First-principles data

## amorphous SiO2 with 4.1 OH per nm², reaction O-H* + O-Ta(NMe2)4* → (O)2Ta(NMe2)3* + HNMe2 (later ligand exchange; following O-H* + Ta(NMe2)5 → O-Ta(NMe2)4* + HNMe2; the grafted Ta is bonded to one O of the surface), 1.45 nm² cell
r2SCAN+rVV10 results
remark: one patch of a glass that a learned potential made
Ta–O distance for the bond formed in the reaction, in the product: 1.99 angstrom